{"formula": "Pb3In4O9", "sg": "R32, no. 155", "case": "on the lattice of Ba3In4O9", "xc": "EV93", "conduction-band effective mass [m0]": 0.78}
{"formula": "Au2HgSiSeTe3", "sg": "P1, no. 1", "xc": "EV93", "remark": "doubtful", "conduction-band effective mass [m0]": 0.37}
{"formula": "NaLiMgZrSe4", "sg": "P2/m", "xc": "HSE06 hybrid DFT", "conduction-band effective mass [m0]": 0.48}
{"formula": "C12H24N2S2", "sg": "P-1, no. 2", "case": "at 3 GPa", "xc": "HISS", "conduction-band effective mass [m0]": 2.55}
{"formula": "IrSi4O10", "sg": "P4/ncc, no. 130", "xc": "rVV10+U+SOC", "conduction-band effective mass [m0]": 4.18}
{"formula": "C2H7N3O2", "sg": "P-1, no. 2", "xc": "r²SCAN+D3(BJ)", "conduction-band effective mass [m0]": 3.21}
{"formula": "Pb2Zn2S3Te", "sg": "Amm2, no. 38", "xc": "AM05", "conduction-band effective mass [m0]": 0.43}
{"formula": "Mg2AlBiO6", "sg": "R3, no. 146", "case": "+0.8% biaxial strain in the (0001) plane", "xc": "HSE06 hybrid DFT", "conduction-band effective mass [m0]": 0.43}
{"formula": "C8H8BrNSe2", "sg": "P21", "case": "at 2 GPa", "xc": "SOGGA11", "conduction-band effective mass [m0]": 2.28}
{"formula": "Ba2TlPCl2", "sg": "P-6m2, no. 187", "case": "+4.5% biaxial strain in the (0001) plane", "xc": "DFT-LDA", "remark": "doubtful: the gap is so narrow that the bands may be inverted", "conduction-band effective mass [m0]": 0.25}
{"formula": "C7H3IN4", "sg": "P21", "case": "at 4.5 GPa", "xc": "rVV10", "remark": "doubtful", "conduction-band effective mass [m0]": 2.72}
{"formula": "SrMgYTaO6", "sg": "F-43m", "xc": "SCAN", "conduction-band effective mass [m0]": 0.86}